| Compound | Space group | Case | Theory | Result |
|---|---|---|---|---|
| ordered In₀.₂₅Al₀.₇₅As | #121 | temperature: 300 | r²SCAN | lattice thermal conductivity along the most conductive direction at 300 K (BTE, r2SCAN) 29.81 W m⁻¹ K⁻¹; isotropic average of the lattice thermal conductivity tensor at 300 K without isotopic disorder (phonon Boltzmann equation, r2SCAN meta-GGA) 28.49 W m⁻¹ K⁻¹; τ_4ph⁻¹/τ_tot⁻¹ for heat-carrying modes (r2SCAN-BTE, T = 300 K) 12.0 %; cutoff MFP giving half of the total lattice thermal conductivity at 300 K by the BTE with the r2SCAN meta-GGA 353.8 nm; κ_L along a at 300 K (BTE, r2SCAN) 29.81 W m⁻¹ K⁻¹; b-axis κ_l at T = 300 K obtained by solving the BTE with the r²SCAN functional 29.81 W m⁻¹ K⁻¹ |
| Pt5Te6 | R-3m | - | r2SCAN+D4 | cell volume per atom 24 Å³/atom |
| TlCuO₂ | #166 | - | r2SCAN+U | rigidity modulus 21 GPa; E 60 GPa |
| MgBeS₂ | #122 | temperature: 300 | HSE06 | lattice thermal conductivity along the most conductive direction at 300 K from the Boltzmann transport equation with HSE06 26.06 W m⁻¹ K⁻¹; κ_L,avg (300 K, isotopically pure, BTE, HSE06) 25.51 W m⁻¹ K⁻¹; relative contribution of four-phonon processes to the scattering of heat-carrying modes at 300 K, from the Boltzmann transport equation with HSE06 5.7 %; phonon MFP at 50% of cumulative κ_L at 300 K from the HSE06 Boltzmann transport equation 102.0 nm; κ_lat (a axis, 300 K, HSE06 BTE) 26.06 W m⁻¹ K⁻¹; HSE06-BTE κ_l ∥ b at 300 K 26.06 W m⁻¹ K⁻¹ |
| Tc₃GaAl₂Si₃ | #59 | gap: HSE06, wavelength: 1550, thickness: 500 | HSE06 (with r2SCAN's spin-orbit coupling added) | computed E_g (with SOC) 1.29 eV; computed difference between the minimum direct and fundamental band gaps including spin–orbit coupling 0.18 eV |
| VB₃ | #12 | - | r²SCAN | formation enthalpy -0.5 eV atom⁻¹ |
| Mg2GeO4 | Fd-3m | - | HSE06 | density of states effective mass for electrons m_de with the HSE06 hybrid functional 0.35 mₑ; N_v*K* (electrons, HSE06) 1; HSE06 conduction-band effective mass in the light-mass direction 0.36 mₑ; largest principal electron effective mass (HSE06) 0.36 mₑ; smallest HSE06 direct gap between the first and second conduction bands near the band edge 1.53 eV; assured HSE06 conduction-band complexity factor 1 |
| SnSb₂Te₄ | #166 | - | r2SCAN+rVV10 | cell volume per atom 32 Å³/atom |